DFT results

Calculations on Pt3NiTe4 [R3m, no. 160] (-3.6% axial strain along [11-20] at fixed cross-section) with rev-vdW-DF2 yield a calculated band gap E_g of 0.0 eV.
With PET-OMAD-S (machine-learned potential), we obtain for Sr4As2O [I4/mmm] (+3% uniaxial strain along [110], other dimensions held) an E_strained − E_unstrained of 6.762 meV atom⁻¹ and a uniaxial stress (+ tensile, − compressive) of 2.616 GPa.